* GaAl$_2$C [#194]: r2SCAN, from the Fermi surface average plasma frequency 5.64 eV
* Hf$_3$Zr$_2$C$_2$ [#156]: r2SCAN, from the Fermi surface average plasma frequency 2.75 eV
* PdGe2 [Fm-3m]: r2SCAN, from the Fermi surface average plasma frequency 6.90 eV
* Al$_3$Ge [#51]: r2SCAN, from the Fermi surface average plasma frequency 6.72 eV
* TlIn$_2$S$_4$ [#82]: r2SCAN, from the Fermi surface average plasma frequency 1.88 eV
* In$_4$Ga [#87]: r2SCAN+rVV10, from the Fermi surface average plasma frequency 9.85 eV
* ZnIn22SnO32 [P-42m]: r2SCAN+rVV10, from the Fermi surface average plasma frequency 2.40 eV
* AgCd$_3$ [#187]: r2SCAN, from the Fermi surface average plasma frequency 7.75 eV
* HgBS [#164]: r2SCAN+rVV10, from the Fermi surface average plasma frequency 3.20 eV
* CsCr$_3$S$_3$ [#69]: r2SCAN, from the Fermi surface average plasma frequency 1.97 eV
* HgSbTeO$_6$ [#149]: r2SCAN+rVV10, from the Fermi surface average plasma frequency 2.53 eV
* PtAu$_4$ [#139]: r2SCAN, from the Fermi surface average plasma frequency 7.18 eV